4H-SiC, Oᵢ–B_Si, 4H polytype, charge -1, Cs symmetry, atom: the defect's B, with 1 O and 3 C as neighbours by r²SCAN → single-atom (Einstein) wavenumber (stiffest axis, with all other atoms held) 898 cm-1, single-atom (Einstein) wavenumber (middle axis, with all other atoms held) 637 cm-1, single-atom (Einstein) wavenumber (softest axis, with all other atoms held) 633 cm-1
2H-MoS2 (P63/mmc), N on S's site next to N on S's site, 2H polytype, at the measured lattice, charge 0, D3h symmetry, atom: the other of the defect's two N, with 1 N and 3 Mo as neighbours by r²SCAN (remark: the structure may be metastable in r2SCAN) → single-atom (Einstein) wavenumber (stiffest axis, with all other atoms held) 639 cm-1, single-atom (Einstein) wavenumber (middle axis, with all other atoms held) 637 cm-1, single-atom (Einstein) wavenumber (softest axis, with all other atoms held) 590 cm-1